Simulation summary

| Formula | Space group | Method | a-axis length [Å] | Unit cell dimension b [Å] | Lattice parameter c [Å] |
|---|---|---|---|---|---|
| GdNi<sub>2</sub>GaSi<sub>2</sub> | Cmcm | PBE+U | 9.839 | 7.472 | 5.014 |